Calculated properties

1T-HfS2 [P-3m1], Re substituting for Hf, 1 in 9 by PBEsol (remark: doubtful: it includes the strain energy of another functional's geometry) => ΔE_sub 4.8 eV